Computed values

Compound; Space group; Case; Theory; Remark; Result; measured
Hf₂S₃Se; P-3m1, trigonal; -; optB86b-vdW; -; calculated energy gap 0.76 eV; -
Pt₃Cu₂; P4/m, tetragonal; (110) facet, 4.3 Å thick film; rev-vdW-DF2; -; electron work function 5.25 eV; -
Co₇Ge₄; P-6m2, hexagonal; Cu incorporated on the Co sublattice (Cu_Co) (site 1 of 4), site fraction 1/21; TM; -; "mean density of states in a window of roughly ±0.4 eV centred on EF 0.946 states/eV per atom; spin polarisation of the electronic states near the Fermi level -31.34 %; total spin magnetic moment of the cell 11.71 μ_B; largest atomic spin magnetic moment 1.091 μ_B"; -
Y₄AsTe₃; Cmmm, orthorhombic; -; r2SCAN+D3(BJ)-ATM+SOC; -; mean density of states in a window of roughly ±0.4 eV centred on EF 0.434 states/eV per atom; -
SrIr₂Zn; R-3m, rhombohedral; neutral Sr self-interstitial (Srᵢ), 32-atom simulation cell, with respect to the elemental phases; HSE06; doubtful: it includes the strain energy of another functional's geometry; defect formation energy 0.56 eV; -
V₅Ir; Cmmm, orthorhombic; (100) facet, 8.5 Å thick film; r²SCAN; -; "average nearest-neighbor distance ⟨dNN⟩ 2.515 angstrom; slab thickness between the outermost nuclei 6.389 angstrom; minimum interatomic distance 2.463 angstrom"; -
Sr₂Fe₃O₃S₂; Pbam, orthorhombic; Cl incorporated on the S sublattice (Cl_S), site fraction 1/8; GGA-PBEsol; -; substitution energy 0.06 eV; -
Y₂NiAl₄Si₂; I4/mmm, tetragonal; neutral Y vacancy (V_Y), calculated in a cell of 36 atoms; GGA-PBEsol; doubtful: it relaxed to a cell whose proportions differ from the given one's by over 8%; mean density of states in a window of roughly ±0.4 eV centred on EF 0.323 states/eV per atom; -
V7Ge; I4/mmm; -; r²SCAN; -; mean density of states in a window of roughly ±0.2 eV centred on EF 1.281 states/eV per atom; -
VSe₂H; R3m, rhombohedral; ultrathin sheet, layer number N = 1; rVV10; -; CBM depth below vacuum 4.47 eV; -
Mg₃Cu₂Zn₂P₄; P-3m1, trigonal; As incorporated on the P sublattice (As_P) (3-fold site), site fraction 1/12; GGA-PBEsol; -; mean density of states in a window of roughly ±0.4 eV centred on EF 0.082 states/eV per atom; -
GaAl₃As₂Sb₂; P3m1, trigonal; (11-20) facet, 6.3 Å thick film; r²SCAN; -; valence band maximum below the vacuum level 5.33 eV; -
NbV₂Mo; P4/mmm, tetragonal; (110) facet, 8.7 Å thick film; HSE06; -; mean density of states in a window of roughly ±0.2 eV centred on EF 0.810 states/eV per atom; -
GaAl3AsSb3; P3m1; (11-20) surface, 6.4 Å film; sX-LDA; -; valence band maximum below the vacuum level 5.52 eV; -
BaSr₂Te₃; C2/c, monoclinic; -; GGA-PBEsol; -; static dielectric constant ε0 12.1; -
strontium iron niobate (Sr₂FeNbO₆); P2₁/c, monoclinic; (010) facet, 11.1 Å thick film; r²SCAN; not the ground state; total magnetic moment per atom 0.50 μ_B/atom; -
VWGe₄; P4/mmm, tetragonal; (110) facet, 9.3 Å thick film; r2SCAN+rVV10; -; electron work function 4.40 eV; -
HfSnSSe₃; -; neutral S antisite on the Sn site (S_Sn) in a sheet, 24-atom simulation cell, with respect to the elemental phases; PET-OMat-S+D3(BJ) (machine-learned potential); -; defect formation energy 1.94 eV; -
Ni5Cu; P4/mmm; -; HSE12s; -; calculated energy gap 0.00 eV; -
Ga₂TeS; -; neutral S vacancy (V_S) in a sheet, calculated in a cell of 48 atoms; HSE06; -; "calculated largest gap near EF 1.278 eV; calculated energy of the lowest unoccupied state relative to the highest occupied state 1.278 eV"; -
Ga₂AlAs₃; C222₁, orthorhombic; In incorporated on the Ga sublattice (In_Ga) (site 1 of 2), site fraction 1/8; r²SCAN; -; "lattice constant a 5.711 angstrom; length of lattice vector b 17.09 angstrom; cell length c 5.713 angstrom; average distance from the dopant site to its 4 nearest neighbors 2.595 angstrom; ΔV_atom/V_atom 1.923 %"; -
TaW₆; I4/mmm, tetragonal; Mn incorporated on the W sublattice (Mn_W) (site 3 of 3), site fraction 1/30; PBEsol+DMFT; -; "largest lasting magnetic moment of any d shell in the paramagnetic regime 1.590 μ_B; instantaneous d-shell moment (maximum over sites) 2.446 μ_B"; -
BaSr₃La₄N₄Se₄; P1, triclinic; -; AM05; doubtful: it includes the strain energy of another functional's geometry; mixing energy relative to BaLaNSe and SrLaNSe in the Pca21 structure 10.24 meV/atom; -
TaRu3; R-3m; (0001) surface, 8.8 Å film; r²SCAN; -; electron work function 4.56 eV; -
Nb₂F₅; Im-3m, cubic; neutral F vacancy (V_F) (site 2 of 2), 42-atom simulation cell, Nb-rich chemical potentials; OFR2; doubtful: it includes the strain energy of another functional's geometry; defect formation energy 1.93 eV; -
marrite (AgPbAsS₃); -; (001) facet, 7.2 Å thick film; HSE06; -; valence band maximum below the vacuum level 5.58 eV; -
Mg₂Nb₁₆C₉; Cm, monoclinic; long dopant–dopant distance; HSE06; -; mean density of states in a window of roughly ±0.4 eV centred on EF 0.393 states/eV per atom; -
HfSn₂SiO₈; Immm, orthorhombic; (010) facet, 9.8 Å thick film; rMS-RPBEl; doubtful: it includes the strain energy of another functional's geometry; surface energy 0.83 J m-2; -
CaGa₄O₇; C2/c, monoclinic; Sn incorporated on the Ga sublattice (Sn_Ga) (site 1 of 2), site fraction 1/8; LDA; -; substitution energy 2.42 eV; -
Tl₂Cu₂SnSe₄; Fmm2, orthorhombic; (110) facet, 8.0 Å thick film; HSE06; -; valence band maximum below the vacuum level 5.89 eV; -
NiCo; P2/m, monoclinic; -; r2SCAN+rVV10; -; "mean density of states in a window of roughly ±0.4 eV centred on EF 0.971 states/eV per atom; spin polarisation of the electronic states near the Fermi level -72.46 %; largest atomic spin magnetic moment 1.965 μ_B"; NiCo (Fm-3m): ordered moment 1.8 μB (for Co, neutron diffraction)
Cd₃ZnSSe₃; Amm2, orthorhombic; neutral Se vacancy (V_Se) (next to 3 Cd and 1 Zn), 32-atom simulation cell, with respect to the elemental phases; r²SCAN; -; defect formation energy 2.91 eV; -